compound & case & theory & remark & ΔBE(Hf 4f7/2) vs. the substrate peak [eV] \\
\hline
hydroxyl-covered monoclinic HfO$_2$($\bar{1}$11) with OH densities of 2.3 nm⁻² (terminal) and 2.3 nm⁻² (bridging) & surface Hf atom (bonded to 6 O and H, and to C of the adsorbate; 1.6 Å below the adsorbate-free surface's top heavy atom) beside intact adsorbed HfCp2Me2, surface coverage 0.76 nm⁻² & HSE06 ΔSCF on r2SCAN+rVV10 geometries & its lab check passed, but had no case like this; less sure for a transition metal in a compound & 0.20 \\